## single-atom F adsorbate on the S face of unsupported Janus 2H WSSe monolayer
rev-vdW-DF2 results
remark: not checked against measurements
binding energy of the free neutral atom to the sheet (positive if bound): 1.74 eV